Computed values

Si(100)-(2×1), with one Cl on each dimer atom, etch step (*Si)2(*SiCl)SiCl + H(g) → (*Si)2SiHCl + *SiCl• (H• breaking the Si-Si dimer bond), 1.18 nm² cell by HSE06-D3(BJ)//r²SCAN+rVV10 with a ωB97M-V cluster correction (remark: not checked against measurements) => adsorption energy of the unreacted molecule (negative = exothermic) 0.02 eV, reaction energy from the separated reactants to the product -1.28 eV
silanol-terminated SiO2(101) in the α-cristobalite structure, αOH = 4.9 OH/nm² (single silanols only), reaction Al-O-H* + HfCl4 → Al-O-HfCl3* + HCl (next cycle's ligand exchange; following O-H* + AlMe3 → O-AlMe2* + CH4 and then O-AlMe2* + H2O → O-AlMe(OH)* + CH4 and then O-AlMe(OH)* + H2O → O-Al(OH)2* + CH4; the grafted Al is bonded to one O and one OH of the surface), 1.63 nm² cell by RPBE//r²SCAN+rVV10 (remark: not checked against measurements) => precursor-state adsorption energy before reaction (negative = bound) -0.36 eV, overall reaction energy, from separated reactants to separated products 0.24 eV, E_rxn at the most stable site found (separated products vs. separated reactants) 0.24 eV, energy of the adsorbed products relative to the separated reactants, before desorption 0.53 eV, desorption energy of the gaseous product -0.29 eV